TeO₂ (P2₁2₁2₁) / r²SCAN+rVV10 / pressure coefficient of the mean refractive index 31.54 10⁻³ per GPa / max. stress optical coefficient (SOC) 26.56 per TPa / highest AO figure of merit for longitudinal acoustic waves 95.23 10⁻¹⁵ s³/kg / highest value of the Brillouin figure n⁷p²/(ρv) 934 10⁻⁹ m² s/kg
Rb₂ZnO₂ (Cmcm) / r²SCAN+rVV10 / ρ 4.27 g cm⁻³ / crystal binding energy relative to isolated atoms 3.19 eV atom⁻¹
fergusonite YNbO₄ (C2/c) / r²SCAN, averaged at 300 K / average hole effective mass 2.25 mₑ
ScNb₂B₂ (P4/mbm) / DFT-r2SCAN / mean atomic volume 13.1 Å^3/atom
KAlSi₂O₆ (C2) / DFT-r2SCAN / static ε_r 4.7; vs measured: KAlSi2O6 (leucite, I41/a): static permittivity 7.13 (at radio frequency)
LiScSe₂ (R3̄m) / DFT-HSE06 / calculated energy band gap 1.96 eV
Ti3O5 (C2/m) / r²SCAN+rVV10 / ρ 4.15 g cm⁻³ / crystal binding energy relative to isolated atoms 6.84 eV atom⁻¹ / N(E_F) 0.431 per eV per atom; vs measured: Ti3O5 (monoclinic, C2/m): density 4.24 g/cm³ (theoretical density), cohesive energy 6.5978 eV per atom (0 K)
TbFeC₂ (Amm2) / DFT-r2SCAN / ρ 7.92 g cm⁻³ / energy relative to the most stable decomposition products 15 meV/atom / N(E_F) 0.03 per eV per atom
ZrGeTe (P4/nmm) / DFT-r2SCAN / net magnetic moment μ 0.00 μB per atom
LuZnGe (P6₃/mmc) / DFT-r2SCAN / ρ 9.13 g cm⁻³ / energy relative to the most stable decomposition products -45 meV/atom / crystal binding energy relative to isolated atoms 3.89 eV atom⁻¹ / N(E_F) 0.14 per eV per atom
Ra₃Ga₂N₄ (Pnna) / DFT-r2SCAN / ρ 8.27 g cm⁻³ / energy relative to the most stable decomposition products -6 meV/atom / crystal binding energy relative to isolated atoms 3.81 eV atom⁻¹
RhPdPb4 (I422) / DFT-r2SCAN / ρ 12.55 g cm⁻³ / energy relative to the most stable decomposition products 18 meV/atom / crystal binding energy relative to isolated atoms 3.62 eV atom⁻¹ / N(E_F) 0.53 per eV per atom